crystal, space group, case, method, remark, ¹¹⁵In isotropic hyperfine constant [MHz], anisotropic ¹¹⁵In hyperfine interaction constant b (A∥ = a + 2b) [MHz]
ZnGaInO4, No. 10, "zinc-on-gallium antisite defect, Ga and Zn ordered in rows, charge 0, spin 1/2, about Cs symmetry, nucleus: In with 6 O at 2.15 to 2.25 Å, 3.15 Å from the atom with the most spin", PBEsol on HSE06 geometries, the isotropic part lacks core polarization, -21.7, -0.30